[HSE06 ΔSCF on r2SCAN+rVV10 geometries] bare amorphous InGaZnO4, surface Zn atom (bonded to 3 O, and to I of the adsorbate; 0.9 Å below the adsorbate-free surface's top heavy atom; one of 3 alike) beside reacted SiH2I2 (split into H2ISi (on O) and I (on Zn)), coverage 0.86 per nm² (remark: its lab check passed, but had no case like this; one small patch, and a learned potential made the glass; other products may be lower): Zn 2p3/2 BE shift from the substrate signal = 0.82 eV
[r2SCAN ΔSCF on r2SCAN+rVV10 geometries] hydroxylated wz-ZnO(0001) (5.6 μ-OH nm⁻²), surface Zn atom (bonded to 3 O, and to N of the adsorbate; 1.1 Å below the adsorbate-free surface's top heavy atom) beside the adsorbed product of the step OH* + aniline → NHPh* + H2O, coverage 0.92 per nm² (remark: the slab has an unscreened polarization field; the slab's own field lowers the top's lines by roughly 0.2 eV against the substrate's; the product may have lower forms): Zn 2p3/2 BE shift from the substrate signal = 0.17 eV, initial-state component of the Zn 2p3/2 binding energy shift with respect to the substrate line = 0.16 eV